Computed values

Q: What does PBEsol on HSE06 geometries give for Ni replacing Si (NiSi) in zinc-blende SiGe (an ordered alloy, charge -1, spin 1/2, about Cs symmetry, nucleus: Ni with 4 Ge at 2.29 to 2.35 Å, part of the defect and with the most spin) (remark: transition-metal guests' couplings missed their lab check; not the lowest state that a search found; not HSE06's ground state; much of the isotropic part may be the PAW potential's error; the orbital term is left out, and may be large)?
A: The isotropic ⁶¹Ni hyperfine coupling a is 7.39 MHz.

Task: estimate the HSE06 result for Ni replacing Hf (NiHf) in hafnon (hafnium silicate) (charge 0, spin 1, about C1 symmetry, nucleus: Ni with 6 O at 2.02 to 2.21 Å, part of the defect and with the most spin) (remark: transition-metal guests' couplings missed their lab check; much of the isotropic part may be the PAW potential's error; the orbital term is left out, and may be large).
Answer: isotropic ⁶¹Ni hyperfine coupling a 73.0 MHz

Task: estimate the PBEsol on HSE06 geometries result for Ni replacing La (NiLa) in hexagonal lanthana (charge -2, spin 1/2, about C1 symmetry, nucleus: Ni with 3 O at 1.94 to 2.10 Å and 2 La at 3.00 to 3.02 Å, part of the defect and with the most spin) (remark: transition-metal guests' couplings missed their lab check; much of the isotropic part may be the PAW potential's error; the orbital term is left out, and may be large).
Answer: isotropic ⁶¹Ni hyperfine coupling a 7.00 MHz

Task: estimate the HSE06 result for Ni replacing Al (NiAl) in 2H-aluminum nitride (charge -1, spin 1, about Cs symmetry, nucleus: Ni with 4 N at 2.01 to 2.03 Å, part of the defect and with the most spin) (remark: transition-metal guests' couplings missed their lab check; much of the isotropic part may be the PAW potential's error; the orbital term is left out, and may be large).
Answer: isotropic ⁶¹Ni hyperfine coupling a 48.9 MHz